DFT-PBEsol predicts that the W<sub>2</sub>C (001) surface (Pbcn) (7.8 Å thick film) has a mean distance to the nearest neighbour of 2.075 Å, a distance between the film's outermost nuclei of 6.351 Å and a shortest distance between two atoms of 2.058 Å. DFT-PBEsol gives the (10-10) surface of ZrN (P63/mmc) (5.5 Å film) a mean distance to the nearest neighbour of 2.189 Å, a distance between the film's outermost nuclei of 4.049 Å and a shortest distance between two atoms of 2.170 Å. DFT-PBEsol predicts that the Ti<sub>2</sub>CrN<sub>3</sub> (001) surface (Immm) (17.5 Å thick film) has a mean distance to the nearest neighbour of 2.035 Å, a distance between the film's outermost nuclei of 16.08 Å and a shortest distance between two atoms of 1.965 Å. DFT-PBEsol gives the ordered Zr<sub>0.5</sub>Ti<sub>0.5</sub>Si<sub>2</sub> (110) surface (C2/m) (10.5 Å thick film) a mean distance to the nearest neighbour of 2.483 Å, a distance between the film's outermost nuclei of 9.550 Å and a shortest distance between two atoms of 2.351 Å. DFT-PBE predicts that the CoAuC<sub>2</sub>Se<sub>2</sub> (010) surface (Pc) (5.6 Å thick film) has a mean distance to the nearest neighbour of 1.940 Å, a distance between the film's outermost nuclei of 3.883 Å and a shortest distance between two atoms of 1.902 Å. DFT-PBE gives the alpha-Sr (001) surface (12.0 Å thick film) a mean distance to the nearest neighbour of 4.235 Å, a distance between the film's outermost nuclei of 9.002 Å and a shortest distance between two atoms of 4.235 Å. DFT-PBE predicts that the (001) surface of TaNb2C3 (Immm) (14.3 Å film) has a mean distance to the nearest neighbour of 2.187 Å, a distance between the film's outermost nuclei of 12.65 Å and a shortest distance between two atoms of 2.091 Å. DFT-r2SCAN predicts that the (010) surface of ZrTiNbN3 (Imm2) (4.4 Å film) has a mean distance to the nearest neighbour of 2.152 Å, a distance between the film's outermost nuclei of 2.607 Å and a shortest distance between two atoms of 2.137 Å. DFT-PBEsol predicts that the GeSb<sub>2</sub>Te<sub>4</sub> (10-11) surface (R-3m) (7.3 Å thick film) has a mean distance to the nearest neighbour of 2.822 Å, a distance between the film's outermost nuclei of 7.394 Å and a shortest distance between two atoms of 2.715 Å. DFT-PBEsol predicts that the MoP (11-20) surface (P6<sub>3</sub>/mmc) (4.8 Å thick film) has a mean distance to the nearest neighbour of 2.360 Å, a distance between the film's outermost nuclei of 3.398 Å and a shortest distance between two atoms of 2.293 Å. DFT-PBE gives a 2D form of ordered Mo<sub>0.25</sub>W<sub>0.75</sub>S<sub>2</sub> a mean distance to the nearest neighbour of 2.417 Å, a height between the outermost atoms of 3.140 Å, a lattice constant a of 6.372 Å, a mean distance from W to its 6 nearest neighbours of 2.418 Å and a mean distance from Mo to its 6 nearest neighbours of 2.419 Å. DFT (LDA) predicts that a (100) film of Pd2PtCo3O6 (about 13 Å thick (on the ordered crystal's own axes), with Se for the outermost O) has a mean distance to the nearest neighbour of 1.915 Å, a height between the outermost atoms of 13.61 Å and a distance from a replaced site to the nearest atom of the rest of the film of 2.221 Å. DFT-PBE gives the FePtNi (11-20) surface (P3m1) (6.7 Å thick film) a mean distance to the nearest neighbour of 2.464 Å, a distance between the film's outermost nuclei of 5.366 Å and a shortest distance between two atoms of 2.378 Å. DFT (LDA) predicts that a (010) slab of mohite (Cu<sub>2</sub>SnS<sub>3</sub>) (16.9 Å thick film) has a mean distance to the nearest neighbour of 2.255 Å, a distance between the film's outermost nuclei of 15.37 Å and a shortest distance between two atoms of 2.165 Å. DFT-PBEsol predicts that the C49 TiSi<sub>2</sub> (001) surface (Cmcm) (3.6 Å thick film) has a mean distance to the nearest neighbour of 2.441 Å, a distance between the film's outermost nuclei of 1.971 Å and a shortest distance between two atoms of 2.359 Å. DFT-PBE gives the ordered In<sub>0.5</sub>Ga<sub>0.5</sub>N (100) surface (Pmn2<sub>1</sub>) (8.5 Å thick film) a mean distance to the nearest neighbour of 1.977 Å, a distance between the film's outermost nuclei of 7.125 Å and a shortest distance between two atoms of 1.856 Å. DFT-PBE predicts that the HfZrCN (110) surface (P4/mmm) (9.2 Å thick film) has a mean distance to the nearest neighbour of 2.220 Å, a distance between the film's outermost nuclei of 7.087 Å and a shortest distance between two atoms of 2.121 Å. DFT-PBE predicts that the W<sub>3</sub>SiGe<sub>5</sub> (010) surface (Fmm2) (7.1 Å thick film) has a mean distance to the nearest neighbour of 2.569 Å, a distance between the film's outermost nuclei of 5.068 Å and a shortest distance between two atoms of 2.497 Å. DFT-PBE predicts that the ordered NiGe<sub>0.5</sub>Si<sub>0.5</sub> (110) surface (Pmm2) (9.1 Å thick film) has a mean distance to the nearest neighbour of 2.347 Å, a distance between the film's outermost nuclei of 7.256 Å and a shortest distance between two atoms of 2.286 Å. DFT-PBEsol gives the VNiP (110) surface (F-43m) (3.8 Å thick film) a mean distance to the nearest neighbour of 2.277 Å, a distance between the film's outermost nuclei of 1.941 Å and a shortest distance between two atoms of 2.275 Å. DFT-PBEsol predicts that the RbMnSb (100) surface (P4/nmm) (11.5 Å thick film) (remark: not the ground state) has a mean distance to the nearest neighbour of 2.926 Å, a distance between the film's outermost nuclei of 10.09 Å and a shortest distance between two atoms of 2.578 Å. DFT-PBEsol predicts that the CoPtSi<sub>2</sub> (010) surface (Pmc2<sub>1</sub>) (11.8 Å thick film) has a mean distance to the nearest neighbour of 2.286 Å, a distance between the film's outermost nuclei of 10.54 Å and a shortest distance between two atoms of 2.255 Å. PBE+D3(BJ) gives a 2D form of CdCl2-type NiI<sub>2</sub> (4 layers thick) (remark: not the ground state) a mean distance to the nearest neighbour of 2.712 Å, a height between the outermost atoms of 22.46 Å and a mean spacing of the layers of 6.478 Å. DFT-r2SCAN predicts that the ordered Sr<sub>0.5</sub>Ca<sub>0.5</sub>Zn<sub>2</sub>P<sub>2</sub> (010) surface (C2/m) (6.0 Å thick film) has a mean distance to the nearest neighbour of 2.489 Å, a distance between the film's outermost nuclei of 4.404 Å and a shortest distance between two atoms of 2.360 Å. DFT-PBEsol predicts that the AgAuSn (100) surface (I4mm) (9.2 Å thick film) has a mean distance to the nearest neighbour of 2.802 Å, a distance between the film's outermost nuclei of 7.243 Å and a shortest distance between two atoms of 2.754 Å. DFT-PBE predicts that the Fe<sub>2</sub>CoPd (110) surface (P4/mmm) (5.8 Å thick film) has a mean distance to the nearest neighbour of 2.472 Å, a distance between the film's outermost nuclei of 3.952 Å and a shortest distance between two atoms of 2.383 Å. DFT-r2SCAN gives the zinc-blende HgSe (110) surface (13.0 Å thick film) a mean distance to the nearest neighbour of 2.605 Å, a distance between the film's outermost nuclei of 11.36 Å and a shortest distance between two atoms of 2.604 Å. DFT-PBE gives the (010) surface of Cu2ClI (Pmc21) (7.0 Å film) a mean distance to the nearest neighbour of 2.376 Å, a distance between the film's outermost nuclei of 3.730 Å and a shortest distance between two atoms of 2.245 Å. DFT-PBE gives the fcc Cu (001) surface (7.3 Å thick film) a mean distance to the nearest neighbour of 2.536 Å, a distance between the film's outermost nuclei of 5.375 Å and a shortest distance between two atoms of 2.536 Å. DFT-PBE predicts that the TaVP<sub>2</sub> (100) surface (Imm2) (4.9 Å thick film) has a mean distance to the nearest neighbour of 2.381 Å, a distance between the film's outermost nuclei of 3.257 Å and a shortest distance between two atoms of 2.243 Å. DFT-PBE predicts that a thin film exposing the (11-20) face of WN (thickness of about 7 Å, with substitution of the outermost W by Ta) has a mean distance to the nearest neighbour of 2.142 Å, a height between the outermost atoms of 5.645 Å and a distance from a replaced site to the nearest atom of the rest of the film of 2.102 Å. DFT-PBE predicts that the YSc<sub>2</sub>AlN<sub>4</sub> (010) surface (C2/m) (4.8 Å thick film) has a mean distance to the nearest neighbour of 2.026 Å, a distance between the film's outermost nuclei of 3.212 Å and a shortest distance between two atoms of 1.847 Å.